Crystal  Symmetry  Functional  Result
Si₂Te (100)  I4̄2m  r2SCAN+rVV10  specific surface energy 0.60 J/m^2
strontium iridium oxide (Sr₂IrO₃)  Immm  RPA on RPBE's orbitals, for r2SCAN's lowest face  RPA surface energy 0.86 J/m^2